First-principles data

SnSe₄ in I4̄2d, tetragonal by r²SCAN+rVV10 => ΔE_f -0.15 eV/atom
WNiB in Pnma, orthorhombic by DFT-PBEsol => ΔE_f -0.42 eV/atom
Ni₆GaO₈ in Fm3̄m, cubic by DFT-r2SCAN => ΔE_f -1.25 eV/atom
BeCr₂O₄ (beryllium chromite) in Pnma, orthorhombic by r²SCAN+U => ΔE_f -2.58 eV/atom